DFT results

With ωB97M-V//r2SCAN+rVV10, we obtain for the reaction Zr(NMe3)* + 4 F* → Zr vacancy + ZrF4(NMe3)(g) at a top Zr atom (originally bonded to 6 F; already out on the surface, 6.4 Å from its lattice site) on m-ZrO₂(-111) fluorinated to 18.0 F per nm² (in a rebuilt form of the surface, 1.33 nm² cell) (remark: not checked against measurements; the surface has many rebuilt forms, and lower ones may exist; the surface is metastable, as it has a lower form) a desorption energy of the etch product of 3.25 eV.
Calculations on a Cl atom (bonded to W; one of 2 alike) of intact adsorbed WCl6 on bare Rh(111) (coverage 1.01 per nm²) with r2SCAN+rVV10 (remark: at best metastable, as a reacted form is lower) yield a bond length Cl-W of 2.34 Å and a height above the adsorbate-free surface's top heavy atom of 4.6 Å.
With rev-vdW-DF2//r2SCAN+rVV10, we obtain for the etch step (*Ge)(*GeH)2Ge(NH2) + HF(g) → (*Ge)(*GeH)GeF(NH2) + *GeH2 (HF breaking the Ge-Ge chain bond) on H-covered Ge(110) with one adatom bound to each topmost Ge (1.36 nm² cell) (remark: not checked against measurements) an adsorption energy before reaction (negative if bound) of -0.61 eV, a reaction energy (from the separated reactants to the product) of 0.80 eV and a reaction energy (from the separated reactants to the product, at the best site found) of 0.61 eV.
With DFT (r2SCAN), we obtain for an O atom (neighbours Zn at 2.01 Å (which has 4 O), In at 2.12 Å (5 O), In at 2.15 Å (5 O), Ga at 2.19 Å (4 O); 3.83 Å from the defect) at an O vacancy holding one H (charge -1; as H on metal; the missing O was bonded to 2 In and 1 Zn; nearest metals In at 1.8 Å, In at 1.9 Å, Zn at 2.2 Å, Ga at 2.8 Å and Ga at 3.0 Å) in InGaZnO₄ with an amorphous structure (remark: such values missed their lab check; a learned potential made the glass; the structure isn't a minimum in HSE06; it may ionize in a larger cell; metals trap two of the electrons, and in HSE06 such forms are almost never as stable as charge +1) a quadrupole coupling C_Q of ¹⁷O of 2.68 MHz and a field-gradient asymmetry η of 0.20.
Calculations on the polar o-phase of Hf₀.₅Zr₀.₅O₂ (Pca2₁) (clamped to the polar phase's (101) plane at -3% biaxial strain, in its own lowest orientation, one quasi-random Hf16Zr16O64 cell) with r2SCAN+rVV10 (remark: not checked against measurements) yield a shortest edge of the pseudocubic cell of 4.889 Å, a middle edge of the pseudocubic cell of 5.054 Å and a longest edge of the pseudocubic cell of 5.251 Å.
Calculations on As-on-Ga substitution close to the HfO₂/GaAs(110) heterointerface (1.1 Å into the GaAs from interface 2, the lower (110) face of GaAs against HfO2, at a site bonded to 3 As + 1 O) with HISS (remark: one site in one model; one charge is only metastable; includes a wider rearrangement of the stack; the defect moves or rebonds away from this site; not converged with the cell's size; the same calculation in HSE06 missed its lab check) yield a transition level above valence band of GaAs (-2/-3) of 1.63 eV, a transition level above valence band of GaAs (-2/-4) of 1.65 eV and a transition level above valence band of GaAs (-3/-4) of 1.67 eV.
Calculations on a free-standing 0.62 nm diameter [10-10] nanowire of Cu₂Al₃ in No. 164 (15 atoms per repeat, as Al9Cu6) with DFT (r2SCAN) (remark: magnetic here, unlike the bulk, perhaps spuriously) yield a mean change in bond length on relaxing from the ideal cut of -1.0 % and a largest distance between nuclei across the wire of 5.1 Å.
Calculations on O on C's site next to Sc on Si's site in 4H-SiC in P63mc (4H polytype, charge 0, spin 1/2, on the hexagonal site of C and the quasi-cubic site of Si, about C1 symmetry, nucleus: C with 4 Si at 1.86 to 1.89 Å, 1.86 Å from the atom with the most spin, the lower in isotropic coupling's size of 2 such) with PBEsol on HSE06 geometries yield an isotropic ¹³C hyperfine coupling a of 13.8 MHz, an axial ¹³C hyperfine coupling b (A∥ = a + 2b) of 5.08 MHz and a net spin on the atom (in its Voronoi cell) of 0.058 electrons.
With harmonic transition-state theory on rev-vdW-DF2, we obtain for the reaction Ti(CH3)2Cp2* → Ti(CH3)2(Cp)* + (Cp)* on Si-terminated C54-TiSi2(111) precovered with 3.9 N(CH3)2 per nm² (1.82 nm² cell) (remark: this method missed its lab check on clean surfaces' barriers; the search may have missed a lower arrangement of the layer; a lower path may have been missed; only an estimate, as no saddle converged; may be too fast, as any rise to the separated fragments isn't counted) a log10 of the forward rate constant in s⁻¹ (200 °C) of -15.4, a log10 of the forward rate constant in s⁻¹ (300 °C) of -9.9, a log10 of the forward rate constant in s⁻¹ (400 °C) of -6.0 and a log10 of the reaction probability per collision from the gas (300 °C, if the layer doesn't block it) of -22.9.
Calculations on one Co atom coadsorbed with 0.25 monolayer of Cl on Ir(111) with DFT (PBEsol) (remark: the added element's arrangement is assumed) yield a distance to the nearest Cl atom (at its lowest site) of 2.15 Å, a height above the clean surface's outermost atom (at its lowest site) of 0.00 Å, a Bader charge (at its lowest site) of 0.65 e and a magnitude of its Hirshfeld spin moment (at its lowest site) of 1.63 μB.
With r2SCAN+rVV10, we obtain for the band of the O-H stretch of weakly hydrogen-bonded OH bonded to Al and Si (one mode per cell) at the reacting site before the step Al-O-H* + Hf(NMe2)4 → Al-O-Hf(NMe2)3* + HNMe2 (earlier: AlMe3 monomer binds at O-H and loses Me as CH4, then H2O replaces the grafted group's Me with OH, releasing CH4 (twice)) on α-cristobalite SiO2(101) with 4.9 single silanols per nm² (1.6 nm² cell) (remark: such values missed their lab check in r2SCAN+rVV10; rough for a hydrogen-bonded group) an anharmonic wavenumber (Morse estimate) of 3394 cm-1.
With harmonic transition-state theory on RPBE//rev-vdW-DF2, we obtain for CH₂C(CH₂)NCCH₂(ads) → CH₂CNCCH₂(ads) + CH₂(ads) on mixed-terminated (Co/Si) CoSi₂(110) a log10 of the forward rate constant in s⁻¹ (200 °C) of -1.0, a log10 of the forward rate constant in s⁻¹ (300 °C) of 1.5, a log10 of the forward rate constant in s⁻¹ (400 °C) of 3.3 and a log10 of the backward rate constant in s⁻¹ (300 °C, per site at unit coverages) of -0.3.
Calculations on a short-circuited Mo(110)/wurtzite Al₀.₆₇Sc₀.₃₃N(0001)/Mo(110) capacitor (8 cation planes thick, ordered alloy with zigzag chains of the rarer cation, bcc Mo strained to fit the film, single domain, with Si in place of all the outermost cations at its top interface, polarized toward the top interface, planes counted from the interface that the polarization points away from) with r2SCAN+rVV10 (remark: not checked against measurements) yield a density of states at the Fermi level in cation plane 1 of 0.041 per eV per cation, a density of states at the Fermi level in cation plane 2 of 0.0041 per eV per cation, a density of states at the Fermi level in cation plane 3 of 0.00052 per eV per cation, a density of states at the Fermi level in cation plane 4 of 7.9e-05 per eV per cation, a density of states at the Fermi level in cation plane 5 of 0.00015 per eV per cation and a density of states at the Fermi level in cation plane 6 of 0.00081 per eV per cation.
With PBE0-D3(BJ)/SMD//B3LYP-D4 with no outer waters, we obtain for the aqueous conversion of [TeO(C2H5NO2)(OH)2] (seesaw, singlet, ligand bound by 1 carboxyl O, protonated at amine N) to [Te(C2H5NO2)(OH)4] (square pyramidal, singlet, ligand bound by 1 carboxyl O, protonated at amine N) (balanced by liquid water; ligand, in any protonation state: glycinate) (remark: not checked against measurements) a standard Gibbs energy change at 25 °C of 27.2 kJ/mol.
Calculations on a near-interface N dangling bond back-bonded to three Ga atoms in Al<sub>2</sub>SiO<sub>5</sub>/GaN(0001) (1.1 Å into the GaN from interface 2, the N face, (000-1), of GaN against Al2SiO5, total charge 0, reaction: N-H + H′2 → N-H′ + HH′) with hybrid DFT (HSE06) (remark: one path at one site in one model; not checked against measurements) yield a forward barrier of 1.57 eV, a reverse barrier of 1.57 eV and a reaction energy (final less initial state) of 0.00 eV.
Calculations on a Ga atom (bonded to 5 O; to 4 O without the defect; 1.63 Å from the defect) at an O vacancy (charge +2; the missing O was bonded to 2 Ga and 1 Zn; nearest metals Ga at 1.6 Å, Ga at 2.4 Å, Zn at 2.7 Å, Ga at 3.0 Å and Ga at 3.5 Å) in amorphous indium gallium zinc oxide with an atomic ratio of In:Ga:Zn = 1:4:1 with HSE06 on r2SCAN geometries (remark: such values missed their lab check; a learned potential made the glass; includes a lasting rearrangement of the glass) yield a quadrupole coupling C_Q of ⁷¹Ga of 9.5 MHz.